transition-state theory with Eckart tunneling on ωB97M-V//ωB97X-D3(BJ) run on gas-phase reaction HfCpCl3 + Si(OCH3)(OSiH3)3 → Hf(CH3O)Cl3 + Si(OSiH3)3(cyclo[CHCHCHCHCH]), second reactant: a molecular model of a methoxy group; surface modeled: silica (remark: not checked against measurements; another of the model's groups binds in the highest saddle, which may lie too low) finished: log10(k∞/cm³ molecule⁻¹ s⁻¹) at 100 °C = -35.4, log10(k∞/cm³ molecule⁻¹ s⁻¹) at 200 °C = -31.7, log10(k∞/cm³ molecule⁻¹ s⁻¹) at 300 °C = -29.3, log10(k∞/cm³ molecule⁻¹ s⁻¹) at 400 °C = -27.5
transition-state theory with Eckart tunneling on PBE0-D3(BJ)//ωB97X-D3(BJ) run on gas-phase ligand exchange MoO₂Br₂ + CH₃C(O)OH → MoO₂(CH₃C(O)O)Br + HBr (remark: the same calculation in ωB97M-V missed its lab check on rates) finished: log10(k∞/cm³ molecule⁻¹ s⁻¹) at 100 °C = -19.7, log10(k∞/cm³ molecule⁻¹ s⁻¹) at 200 °C = -18.7, log10(k∞/cm³ molecule⁻¹ s⁻¹) at 300 °C = -18.1, log10(k∞/cm³ molecule⁻¹ s⁻¹) at 400 °C = -17.6
transition-state theory with Eckart tunneling on PBE0-D3(BJ)//ωB97X-D3(BJ) run on the gas-phase protolysis Sc(MeCp)3 + HI → Sc(MeCp)2I + MeCpH, MeCpH: 1-methylcyclopentadiene (remark: the same calculation in ωB97M-V missed its lab check on rates) finished: log10(k∞/cm³ molecule⁻¹ s⁻¹) at 100 °C = -13.2, log10(k∞/cm³ molecule⁻¹ s⁻¹) at 200 °C = -13.3, log10(k∞/cm³ molecule⁻¹ s⁻¹) at 300 °C = -13.4, log10(k∞/cm³ molecule⁻¹ s⁻¹) at 400 °C = -13.4
transition-state theory with Eckart tunneling on PBE0-D3(BJ)//ωB97X-D3(BJ) run on gas-phase reaction SiHCl₂N(CH₃)₂ + HCl → SiCl₃N(CH₃)₂ + H₂ (remark: the same calculation in ωB97M-V missed its lab check on rates) finished: log10(k∞/cm³ molecule⁻¹ s⁻¹) at 100 °C = -33.0, log10(k∞/cm³ molecule⁻¹ s⁻¹) at 200 °C = -28.9, log10(k∞/cm³ molecule⁻¹ s⁻¹) at 300 °C = -26.2, log10(k∞/cm³ molecule⁻¹ s⁻¹) at 400 °C = -24.3
transition-state theory with Eckart tunneling on PW6B95-D3(BJ)//ωB97X-D3(BJ) run on the gas-phase ligand exchange Si(CH2CH3)(CH3)3 + Zn(C2H5)2 → Si(CH2CH3)2(CH3)2 + Zn(C2H5)(CH3) (remark: not checked against measurements) finished: log10(k∞/cm³ molecule⁻¹ s⁻¹) at 100 °C = -45.0, log10(k∞/cm³ molecule⁻¹ s⁻¹) at 200 °C = -39.1, log10(k∞/cm³ molecule⁻¹ s⁻¹) at 300 °C = -35.1, log10(k∞/cm³ molecule⁻¹ s⁻¹) at 400 °C = -32.4
transition-state theory with Eckart tunneling on PBE0-D3(BJ)//ωB97X-D3(BJ) run on protonolysis reaction RhCl₃ + HN(CH₃)₂ → Rh(N(CH₃)₂)Cl₂ + HCl in the gas phase (remark: the same calculation in ωB97M-V missed its lab check on rates; a ground state's spin is unsure; needs a change of spin, so may be far slower; overstated, as the saddle lies below the reactants; the pair may be trapped as a complex) finished: common logarithm of the limiting high-pressure second-order rate constant in cm³/(molecule·s) at 100 °C via the singlet pathway = -9.5, common logarithm of the limiting high-pressure second-order rate constant in cm³/(molecule·s) at 200 °C via the singlet pathway = -10.0, common logarithm of the limiting high-pressure second-order rate constant in cm³/(molecule·s) at 300 °C via the singlet pathway = -10.6, common logarithm of the limiting high-pressure second-order rate constant in cm³/(molecule·s) at 400 °C via the singlet pathway = -11.0
transition-state theory with Eckart tunneling on PBE0-D3(BJ)//ωB97X-D3(BJ) run on abstraction reaction SiCl₄ + GeH₃ → SiCl₃ + GeH₃Cl in the gas phase finished: log10(k∞/cm³ molecule⁻¹ s⁻¹) at 100 °C = -21.4, log10(k∞/cm³ molecule⁻¹ s⁻¹) at 200 °C = -19.4, log10(k∞/cm³ molecule⁻¹ s⁻¹) at 300 °C = -18.2, log10(k∞/cm³ molecule⁻¹ s⁻¹) at 400 °C = -17.3
transition-state theory with Eckart tunneling on PW6B95-D3(BJ)//ωB97X-D3(BJ) run on the gas-phase ligand exchange Ru(EtCp)(dmpd) + AlCl3 → Ru(EtCp)Cl + Al(dmpd)Cl2, dmpd: 2,4-dimethylpentadienyl (remark: not checked against measurements; in ωB97M-V at 300 °C it's limited by the products' separation, so only an upper bound; overstated, as the saddle lies below the reactants; the pair may be trapped as a complex) finished: log10(k∞/cm³ molecule⁻¹ s⁻¹) at 100 °C = -29.3, log10(k∞/cm³ molecule⁻¹ s⁻¹) at 200 °C = -24.7, log10(k∞/cm³ molecule⁻¹ s⁻¹) at 300 °C = -21.7, log10(k∞/cm³ molecule⁻¹ s⁻¹) at 400 °C = -19.6
transition-state theory with Eckart tunneling on CCSD(T)//ωB97X-D3(BJ) run on the gas-phase protolysis WH(CH3)5 + H2 → WH2(CH3)4 + CH4 (remark: the same calculation in ωB97M-V missed its lab check on rates; its basis overbinds saddles with such heavy atoms, so the barrier is probably too low) finished: log10(k∞/cm³ molecule⁻¹ s⁻¹) at 100 °C = -16.5, log10(k∞/cm³ molecule⁻¹ s⁻¹) at 200 °C = -15.7, log10(k∞/cm³ molecule⁻¹ s⁻¹) at 300 °C = -15.2, log10(k∞/cm³ molecule⁻¹ s⁻¹) at 400 °C = -14.8
transition-state theory with Eckart tunneling on ωB97M-V//ωB97X-D3(BJ) run on vapor-phase conversion of MoO₂Cl₂ and GeH₄ into MoH(O)₂Cl and GeH₃Cl by exchange of ligands (remark: not checked against measurements) finished: log10(k∞/cm³ molecule⁻¹ s⁻¹) at 100 °C = -30.5, log10(k∞/cm³ molecule⁻¹ s⁻¹) at 200 °C = -26.9, log10(k∞/cm³ molecule⁻¹ s⁻¹) at 300 °C = -24.5, log10(k∞/cm³ molecule⁻¹ s⁻¹) at 400 °C = -22.8
transition-state theory with Eckart tunneling on CCSD(T)//ωB97X-D3(BJ) run on vapor-phase conversion of GeH₃Cl and SiH₄ into GeH₄ and SiH₃Cl by exchange of ligands (remark: not checked against measurements; its basis overbinds saddles with such heavy atoms, so the barrier is probably too low) finished: log10(k∞/cm³ molecule⁻¹ s⁻¹) at 100 °C = -39.4, log10(k∞/cm³ molecule⁻¹ s⁻¹) at 200 °C = -33.6, log10(k∞/cm³ molecule⁻¹ s⁻¹) at 300 °C = -29.8, log10(k∞/cm³ molecule⁻¹ s⁻¹) at 400 °C = -27.1
transition-state theory with Eckart tunneling on r2SCAN-D4//ωB97X-D3(BJ) run on gas-phase protolysis SiH(N(CH3)2)(NH2)2 + NH3 → Si(N(CH3)2)(NH2)3 + H2 (remark: the same calculation in ωB97M-V missed its lab check on rates) finished: log10(k∞/cm³ molecule⁻¹ s⁻¹) at 100 °C = -32.3, log10(k∞/cm³ molecule⁻¹ s⁻¹) at 200 °C = -28.6, log10(k∞/cm³ molecule⁻¹ s⁻¹) at 300 °C = -26.1, log10(k∞/cm³ molecule⁻¹ s⁻¹) at 400 °C = -24.3